Computed values

In3AlSb3P in P3m1 / PET-OMAD-S (machine-learned potential) / formation energy -0.08 eV per atom
orthorhombic BaSrGa$_{6}$AlIn in Imm2 / DFT (r2SCAN) / volume 22.9 Å³ per atom
monoclinic zirconium niobium germanide (Zr$_{2}$Nb$_{2}$Ge$_{3}$) in C2/m, +0.75% biaxial strain in the (001) plane / SevenNet-0 (machine-learned potential) / volume 18.6 Å³ per atom
MgHfRh4Zn2 in P4/mmm / MS-PBEl (remark: doubtful: it includes the strain energy of another functional's geometry) / formation energy -0.68 eV per atom
cubic intermetallic NbRhCo$_{4}$ in F$\bar{4}$3m, spins parallel / AM05 / magnetic moment 0.90 μB per atom
tetragonal intermetallic FeTi$_{2}$Ga$_{2}$ in P4/mbm, +1.5% biaxial strain in the (001) plane / OFR2 / calculated band gap 0.00 eV
Pd2Ni12CuAg in Cmmm / SevenNet-0 (machine-learned potential) / lowest optical phonon at the zone centre (negative if imaginary) 37.12 cm⁻¹
orthorhombic intermetallic TaTiNb$_{5}$Pd in Immm, +1.2% uniaxial strain along [100] / DFT (r2SCAN) / calculated band gap 0.00 eV
LuPdAl in Pnma, -3% uniaxial strain along [001] / hybrid DFT (HSE06) / density of states within about 0.4 eV of the Fermi level 0.345 states/eV per atom / energy relative to the unstrained cell 4.550 meV/atom / uniaxial stress, positive in tension -2.607 GPa
hexagonal dinickel boride in P6$_{3}$/mmc / MACE-MPA-0 (machine-learned potential) (remark: without LO-TO splitting) / highest zone-center phonon 606 cm⁻¹
tetragonal intermetallic LaPd$_{5}$Al$_{4}$ in P4/mmm / r2SCAN+SOC / calculated band gap 0.00 eV
trigonal Ca$_{3}$Sc$_{3}$Si$_{2}$TaO$_{14}$ in P321 / DFT-PBEsol / formation energy -3.26 eV per atom